| crystal | space group | system | functional | result |
|---|---|---|---|---|
| RbAlPH | P63mc, #186 | ε_biax = +1.5% in the (0001) plane | DFT-LDA | energy relative to the unstrained cell 2.922 meV/atom; mean in-plane stress, positive in tension 1.645 GPa |
| delafossite CuInO2 | R-3m | +2.4% shear strain between [11-20] and [1-100] | PET-MAD-S 1.6 (machine-learned potential) | lowest optical phonon at the zone centre (negative if imaginary) 123.2 cm⁻¹ |
| In2GaAl2N5 | R3m, #160 | uniaxial strain ∥ [1-100]: +2%, transverse dimensions constant | DD-r²SCANH | calculated band gap 2.26 eV |
| ScIrRhSi2 | I-4m2, #119 | - | DFT (PBEsol) | lowest optical phonon at the zone centre (negative if imaginary) 130.8 cm⁻¹ |
| MnGa2O4 | I-4 | - | DFT-LDA | volume 13.1 Å³ per atom |
| InAsSSe3 | P1, #1 | - | GW (G0W0 from r²SCAN) | calculated band gap 1.88 eV |
| Mn2AlPd9 | P-3m1, #164 | - | DFT (PBEsol) | bulk modulus 186 GPa |
| Ag2ZnSnS4 | I-4, #82 | - | HSE06 hybrid DFT | calculated band gap 1.69 eV |